Computed values

We ran r2SCAN shifted to the HSE06 gap on coesite (SiO2) (C2/c) and found that its direct optical absorption onset E$_{onset}$ at 1 μm⁻¹ is 9.06 eV, its calculated E$_{onset}$ − E$_g$ is 1.36 eV, its direct optical absorption onset E$_{onset}$ at 10 μm⁻¹ is 9.45 eV, its absorption coefficient at 589 nm from direct transitions is 0.00 per μm and its η$_{max}$ of an ideal 0.5 μm thick solar cell (direct transitions only) is 0.0 %. We ran r2SCAN+U shifted to the HSE06 gap on LiUCl$_5$ (#15) and found that its direct optical absorption onset E$_{onset}$ at 1 μm⁻¹ is 3.76 eV, its calculated E$_{onset}$ − E$_g$ is 0.55 eV, its direct optical absorption onset E$_{onset}$ at 10 μm⁻¹ is 4.94 eV, its absorption coefficient at 589 nm from direct transitions is 0.00 per μm and its η$_{max}$ of an ideal 0.5 μm thick solar cell (direct transitions only) is 0.5 %. When Ba$_3$Sc$_2$(PO$_4$)$_4$ (#14) is calculated with r2SCAN shifted to the HSE06 gap, the direct optical absorption onset E$_{onset}$ at 1 μm⁻¹ is 6.88 eV, the calculated E$_{onset}$ − E$_g$ is 0.07 eV, the direct optical absorption onset E$_{onset}$ at 10 μm⁻¹ is 7.03 eV, the absorption coefficient at 589 nm from direct transitions is 0.00 per μm and the η$_{max}$ of an ideal 0.5 μm thick solar cell (direct transitions only) is 0.0 %. We ran r2SCAN+rVV10 shifted to the HSE06 gap on In$_2$S$_3$ (#109) and found that its direct optical absorption onset E$_{onset}$ at 1 μm⁻¹ is 2.91 eV, its calculated E$_{onset}$ − E$_g$ is 0.03 eV, its direct optical absorption onset E$_{onset}$ at 10 μm⁻¹ is 4.00 eV, its absorption coefficient at 589 nm from direct transitions is 0.00 per μm and its η$_{max}$ of an ideal 0.5 μm thick solar cell (direct transitions only) is 5.4 %. When K$_2$ZnGeBr$_6$ (#146) is calculated with r2SCAN+rVV10 shifted to the HSE06 gap, the direct optical absorption onset E$_{onset}$ at 1 μm⁻¹ is 3.61 eV, the calculated E$_{onset}$ − E$_g$ is 0.07 eV, the direct optical absorption onset E$_{onset}$ at 10 μm⁻¹ is 3.88 eV, the absorption coefficient at 589 nm from direct transitions is 0.00 per μm and the η$_{max}$ of an ideal 0.5 μm thick solar cell (direct transitions only) is 0.8 %. We ran r2SCAN+rVV10 shifted to the HSE06 gap on Cs2Tl3InBr6 (C2/m) and found that its direct optical absorption onset E$_{onset}$ at 1 μm⁻¹ is 3.15 eV, its calculated E$_{onset}$ − E$_g$ is 0.02 eV, its direct optical absorption onset E$_{onset}$ at 10 μm⁻¹ is 3.87 eV, its absorption coefficient at 589 nm from direct transitions is 0.00 per μm and its η$_{max}$ of an ideal 0.5 μm thick solar cell (direct transitions only) is 3.0 %. We ran r2SCAN shifted to the HSE06 gap on TlBeF$_3$ (#62) and found that its direct optical absorption onset E$_{onset}$ at 1 μm⁻¹ is 5.82 eV, its calculated E$_{onset}$ − E$_g$ is 0.06 eV, its direct optical absorption onset E$_{onset}$ at 10 μm⁻¹ is 5.97 eV, its absorption coefficient at 589 nm from direct transitions is 0.00 per μm and its η$_{max}$ of an ideal 0.5 μm thick solar cell (direct transitions only) is 0.0 %. We ran r2SCAN+rVV10 shifted to the HSE06 gap on GdScBr$_6$ (#5) and found that its direct optical absorption onset E$_{onset}$ at 1 μm⁻¹ is 4.36 eV, its calculated E$_{onset}$ − E$_g$ is 0.16 eV, its direct optical absorption onset E$_{onset}$ at 10 μm⁻¹ is 4.55 eV, its absorption coefficient at 589 nm from direct transitions is 0.00 per μm and its η$_{max}$ of an ideal 0.5 μm thick solar cell (direct transitions only) is 0.0 %. When C20H28N6O6 (P-1) is calculated with r2SCAN+rVV10 shifted to the HSE06 gap, the direct optical absorption onset E$_{onset}$ at 1 μm⁻¹ is 4.33 eV, the calculated E$_{onset}$ − E$_g$ is 0.22 eV, the direct optical absorption onset E$_{onset}$ at 10 μm⁻¹ is 5.02 eV, the absorption coefficient at 589 nm from direct transitions is 0.00 per μm and the η$_{max}$ of an ideal 0.5 μm thick solar cell (direct transitions only) is 0.0 %. When Mg6ZnFeO8 (P4/mmm) is calculated with r2SCAN+U shifted to the HSE06 gap, the direct optical absorption onset E$_{onset}$ at 1 μm⁻¹ is 4.73 eV, the calculated E$_{onset}$ − E$_g$ is 1.82 eV, the direct optical absorption onset E$_{onset}$ at 10 μm⁻¹ is 5.56 eV, the absorption coefficient at 589 nm from direct transitions is 0.00 per μm and the η$_{max}$ of an ideal 0.5 μm thick solar cell (direct transitions only) is 0.0 %. When CsK$_2$SbF$_6$ (#146) is calculated with r2SCAN shifted to the HSE06 gap, the direct optical absorption onset E$_{onset}$ at 1 μm⁻¹ is 5.81 eV, the calculated E$_{onset}$ − E$_g$ is 0.01 eV, the direct optical absorption onset E$_{onset}$ at 10 μm⁻¹ is 6.01 eV, the absorption coefficient at 589 nm from direct transitions is 0.00 per μm and the η$_{max}$ of an ideal 0.5 μm thick solar cell (direct transitions only) is 0.0 %. We ran r2SCAN shifted to the HSE06 gap on Sr$_3$Al$_2$NpO$_9$ (#164) and found that its direct optical absorption onset E$_{onset}$ at 1 μm⁻¹ is 3.37 eV, its calculated E$_{onset}$ − E$_g$ is 0.17 eV, its direct optical absorption onset E$_{onset}$ at 10 μm⁻¹ is 3.47 eV, its absorption coefficient at 589 nm from direct transitions is 0.00 per μm and its η$_{max}$ of an ideal 0.5 μm thick solar cell (direct transitions only) is 1.9 %. We ran r2SCAN shifted to the HSE06 gap on PbHfO$_3$ (#55) and found that its direct optical absorption onset E$_{onset}$ at 1 μm⁻¹ is 3.88 eV, its calculated E$_{onset}$ − E$_g$ is 0.06 eV, its direct optical absorption onset E$_{onset}$ at 10 μm⁻¹ is 4.65 eV, its absorption coefficient at 589 nm from direct transitions is 0.00 per μm and its η$_{max}$ of an ideal 0.5 μm thick solar cell (direct transitions only) is 0.1 %. We ran r2SCAN+rVV10 shifted to the HSE06 gap on C$_{14}$H$_4$N$_4$F$_6$ (#2) and found that its direct optical absorption onset E$_{onset}$ at 1 μm⁻¹ is 3.75 eV, its calculated E$_{onset}$ − E$_g$ is 0.38 eV, its direct optical absorption onset E$_{onset}$ at 10 μm⁻¹ is 3.87 eV, its absorption coefficient at 589 nm from direct transitions is 0.00 per μm and its η$_{max}$ of an ideal 0.5 μm thick solar cell (direct transitions only) is 0.9 %. When AgPbScF6 (P-31c) is calculated with r2SCAN shifted to the HSE06 gap + SOC, the direct optical absorption onset E$_{onset}$ at 1 μm⁻¹ is 5.16 eV, the calculated E$_{onset}$ − E$_g$ is 0.33 eV, the direct optical absorption onset E$_{onset}$ at 10 μm⁻¹ is 5.45 eV, the absorption coefficient at 589 nm from direct transitions is 0.00 per μm and the η$_{max}$ of an ideal 0.5 μm thick solar cell (direct transitions only) is 0.0 %. We ran r2SCAN+rVV10 shifted to the HSE06 gap on C$_5$H$_7$N$_3$O$_4$ (#2) and found that its direct optical absorption onset E$_{onset}$ at 1 μm⁻¹ is 4.51 eV, its calculated E$_{onset}$ − E$_g$ is 0.06 eV, its direct optical absorption onset E$_{onset}$ at 10 μm⁻¹ is 4.67 eV, its absorption coefficient at 589 nm from direct transitions is 0.00 per μm and its η$_{max}$ of an ideal 0.5 μm thick solar cell (direct transitions only) is 0.0 %. We ran r2SCAN+rVV10 shifted to the HSE06 gap on FrNaCl2 (P4/nmm) and found that its direct optical absorption onset E$_{onset}$ at 1 μm⁻¹ is 6.01 eV, its calculated E$_{onset}$ − E$_g$ is 0.07 eV, its direct optical absorption onset E$_{onset}$ at 10 μm⁻¹ is 7.06 eV, its absorption coefficient at 589 nm from direct transitions is 0.00 per μm and its η$_{max}$ of an ideal 0.5 μm thick solar cell (direct transitions only) is 0.0 %. We ran r2SCAN shifted to the HSE06 gap on CaB$_4$Se$_7$ (#31) and found that its direct optical absorption onset E$_{onset}$ at 1 μm⁻¹ is 3.49 eV, its calculated E$_{onset}$ − E$_g$ is 0.32 eV, its direct optical absorption onset E$_{onset}$ at 10 μm⁻¹ is 3.87 eV, its absorption coefficient at 589 nm from direct transitions is 0.00 per μm and its η$_{max}$ of an ideal 0.5 μm thick solar cell (direct transitions only) is 1.6 %. When LiThNS (#129) is calculated with r2SCAN shifted to the HSE06 gap, the direct optical absorption onset E$_{onset}$ at 1 μm⁻¹ is 3.57 eV, the calculated E$_{onset}$ − E$_g$ is 0.47 eV, the direct optical absorption onset E$_{onset}$ at 10 μm⁻¹ is 4.34 eV, the absorption coefficient at 589 nm from direct transitions is 0.00 per μm and the η$_{max}$ of an ideal 0.5 μm thick solar cell (direct transitions only) is 0.9 %. When Pb$_2$CdO$_2$BrCl (#8) is calculated with r2SCAN+rVV10 shifted to the HSE06 gap, the direct optical absorption onset E$_{onset}$ at 1 μm⁻¹ is 3.41 eV, the calculated E$_{onset}$ − E$_g$ is 0.22 eV, the direct optical absorption onset E$_{onset}$ at 10 μm⁻¹ is 4.34 eV, the absorption coefficient at 589 nm from direct transitions is 0.00 per μm and the η$_{max}$ of an ideal 0.5 μm thick solar cell (direct transitions only) is 1.4 %. We ran r2SCAN shifted to the HSE06 gap on Na3B6O10Cl (P212121) and found that its direct optical absorption onset E$_{onset}$ at 1 μm⁻¹ is 6.91 eV, its calculated E$_{onset}$ − E$_g$ is 0.14 eV, its direct optical absorption onset E$_{onset}$ at 10 μm⁻¹ is 8.05 eV, its absorption coefficient at 589 nm from direct transitions is 0.00 per μm and its η$_{max}$ of an ideal 0.5 μm thick solar cell (direct transitions only) is 0.0 %. When NaAgCO$_3$ (#15) is calculated with r2SCAN shifted to the HSE06 gap, the direct optical absorption onset E$_{onset}$ at 1 μm⁻¹ is 4.19 eV, the calculated E$_{onset}$ − E$_g$ is 0.67 eV, the direct optical absorption onset E$_{onset}$ at 10 μm⁻¹ is 4.70 eV, the absorption coefficient at 589 nm from direct transitions is 0.00 per μm and the η$_{max}$ of an ideal 0.5 μm thick solar cell (direct transitions only) is 0.1 %. We ran r2SCAN shifted to the HSE06 gap on La$_2$MnO$_2$Se$_2$ (#115) and found that its direct optical absorption onset E$_{onset}$ at 1 μm⁻¹ is 3.40 eV, its calculated E$_{onset}$ − E$_g$ is 0.12 eV, its direct optical absorption onset E$_{onset}$ at 10 μm⁻¹ is 3.59 eV, its absorption coefficient at 589 nm from direct transitions is 0.00 per μm and its η$_{max}$ of an ideal 0.5 μm thick solar cell (direct transitions only) is 1.8 %. When β-Cu2P2O7 (C2/m) is calculated with r2SCAN shifted to the HSE06 gap, the direct optical absorption onset E$_{onset}$ at 1 μm⁻¹ is 4.34 eV, the calculated E$_{onset}$ − E$_g$ is 0.10 eV, the direct optical absorption onset E$_{onset}$ at 10 μm⁻¹ is 4.63 eV, the absorption coefficient at 589 nm from direct transitions is 0.00 per μm and the η$_{max}$ of an ideal 0.5 μm thick solar cell (direct transitions only) is 0.0 %. We ran r2SCAN shifted to the HSE06 gap on BaAgInF$_6$ (#149) and found that its direct optical absorption onset E$_{onset}$ at 1 μm⁻¹ is 5.54 eV, its calculated E$_{onset}$ − E$_g$ is 1.12 eV, its direct optical absorption onset E$_{onset}$ at 10 μm⁻¹ is 7.78 eV, its absorption coefficient at 589 nm from direct transitions is 0.00 per μm and its η$_{max}$ of an ideal 0.5 μm thick solar cell (direct transitions only) is 0.0 %. We ran r2SCAN shifted to the HSE06 gap on K2ZnPd2O6 (C2/m) and found that its direct optical absorption onset E$_{onset}$ at 1 μm⁻¹ is 3.09 eV, its calculated E$_{onset}$ − E$_g$ is 0.02 eV, its direct optical absorption onset E$_{onset}$ at 10 μm⁻¹ is 3.56 eV, its absorption coefficient at 589 nm from direct transitions is 0.00 per μm and its η$_{max}$ of an ideal 0.5 μm thick solar cell (direct transitions only) is 3.6 %. When CsK$_5$F$_6$ (#12) is calculated with r2SCAN shifted to the HSE06 gap, the direct optical absorption onset E$_{onset}$ at 1 μm⁻¹ is 7.98 eV, the calculated E$_{onset}$ − E$_g$ is 0.09 eV, the direct optical absorption onset E$_{onset}$ at 10 μm⁻¹ is 8.86 eV, the absorption coefficient at 589 nm from direct transitions is 0.00 per μm and the η$_{max}$ of an ideal 0.5 μm thick solar cell (direct transitions only) is 0.0 %. When Ag2MgBr4 (I-42m) is calculated with r2SCAN+rVV10 shifted to the HSE06 gap, the direct optical absorption onset E$_{onset}$ at 1 μm⁻¹ is 3.52 eV, the calculated E$_{onset}$ − E$_g$ is 0.03 eV, the direct optical absorption onset E$_{onset}$ at 10 μm⁻¹ is 5.18 eV, the absorption coefficient at 589 nm from direct transitions is 0.00 per μm and the η$_{max}$ of an ideal 0.5 μm thick solar cell (direct transitions only) is 1.1 %. When K$_2$Cu$_3$(SeO$_3$)$_4$ (#2) is calculated with r2SCAN shifted to the HSE06 gap, the direct optical absorption onset E$_{onset}$ at 1 μm⁻¹ is 3.63 eV, the calculated E$_{onset}$ − E$_g$ is 0.04 eV, the direct optical absorption onset E$_{onset}$ at 10 μm⁻¹ is 3.79 eV, the absorption coefficient at 589 nm from direct transitions is 0.00 per μm and the η$_{max}$ of an ideal 0.5 μm thick solar cell (direct transitions only) is 0.6 %. When CsK$_2$NpO$_4$ (#12) is calculated with r2SCAN shifted to the HSE06 gap, the direct optical absorption onset E$_{onset}$ at 1 μm⁻¹ is 3.11 eV, the calculated E$_{onset}$ − E$_g$ is 0.32 eV, the direct optical absorption onset E$_{onset}$ at 10 μm⁻¹ is 3.15 eV, the absorption coefficient at 589 nm from direct transitions is 0.00 per μm and the η$_{max}$ of an ideal 0.5 μm thick solar cell (direct transitions only) is 3.0 %. We ran r2SCAN shifted to the HSE06 gap on gamma-AlH$_3$ and found that its direct optical absorption onset E$_{onset}$ at 1 μm⁻¹ is 4.78 eV, its calculated E$_{onset}$ − E$_g$ is 0.38 eV, its direct optical absorption onset E$_{onset}$ at 10 μm⁻¹ is 5.37 eV, its absorption coefficient at 589 nm from direct transitions is 0.00 per μm and its η$_{max}$ of an ideal 0.5 μm thick solar cell (direct transitions only) is 0.0 %. When K$_2$Ag$_2$PbF$_6$ (#12) is calculated with r2SCAN shifted to the HSE06 gap, the direct optical absorption onset E$_{onset}$ at 1 μm⁻¹ is 4.42 eV, the calculated E$_{onset}$ − E$_g$ is 0.21 eV, the direct optical absorption onset E$_{onset}$ at 10 μm⁻¹ is 4.63 eV, the absorption coefficient at 589 nm from direct transitions is 0.00 per μm and the η$_{max}$ of an ideal 0.5 μm thick solar cell (direct transitions only) is 0.0 %.